Simulation summary

Task: estimate the r2SCAN+rVV10 result for C10H10ClN3O2S in Cc.
Answer: mean electron mass 11.00 m_e

Task: estimate the r2SCAN result for RbLiHfO3 in Cmcm, No. 63.
Answer: mean electron mass 0.86 m_e

Task: estimate the r2SCAN result for Ba3SrCl4F4 in P4mm, No. 99.
Answer: mean electron mass 0.63 m_e

Q: What does r2SCAN+rVV10 give for Rb3PaU2As6 in C2/m, No. 12?
A: The mean electron mass is 19.00 m_e.

Q: What does r2SCAN+rVV10 give for Tl2CeGeSe4 in P2/m, No. 10?
A: The mean electron mass is 23.00 m_e.

Q: What does r2SCAN+rVV10 give for La2S3 in P2_1/m, No. 11?
A: The mean electron mass is 0.87 m_e.

Task: estimate the r2SCAN+rVV10 result for Ba4Ge3S9Cl2 in P63.
Answer: mean electron mass 0.90 m_e

Q: What does r2SCAN give for K2Li2TiS4 in P4_2/mcm, No. 132?
A: The mean electron mass is 2.50 m_e.

Task: estimate the r2SCAN+U+rVV10 result for TlCuMnCl6 in C2, No. 5.
Answer: mean electron mass 3.10 m_e

Task: estimate the r2SCAN+U+rVV10 result for WF5 in C2/c.
Answer: mean electron mass 5.50 m_e

Task: estimate the r2SCAN+U result for Mn2(BO3)F in Pnma, No. 62.
Answer: mean electron mass 0.47 m_e

Task: estimate the r2SCAN+U result for Ba4CaMn2O9 in P321, No. 150.
Answer: mean electron mass 12.00 m_e